one additional Ni atom in an amorphous borosilicate network with four B atoms per 15 Si atoms (charge +2, mean over cells' lowest sites) was studied in r2SCAN (remark: the glass is a bond-switching model), where its QTAIM charge of Ni equals 1.36 e and its net spin magnetization equals 2 μB.
the reaction IrF6* → IrF5* + F* on Si-terminated IrSi(011) (axes b < a < c) precovered with 3.8 N(CH3)2 per nm² (1.57 nm² cell) was studied in rev-vdW-DF2 (remark: this method missed its lab check on clean surfaces' barriers; the layer rearranges into a higher form than its reference, and a lower one may exist; the clean surface's value is doubtful), where its ΔEa,app (covered − clean), with gas-phase reference states equals -0.06 eV.